Calculations on Tl2CuTaTe4 (space group C2/c) with r²SCAN yield an optical dielectric constant calculated with r2SCAN of 9.65.